First-principles data

ordered Si₀.₅Ge₀.₅ [P3̄m1], gallium replacing silicon (GaSi) (next to 4 Si), -1.2% biaxial strain in the (0001) plane, 1/16 doping by r2SCAN (remark: doubtful: it includes the strain energy of another functional's geometry) -> substitution energy 0.4 eV
ordered Hf₀.₅Zr₀.₅O₂ [I4̄m2], scandium replacing hafnium (ScHf), 1 in every 5 substituted by r2SCAN -> calculated widest gap near the Fermi level 4.595 eV, calculated gap between filled and empty levels 0.000 eV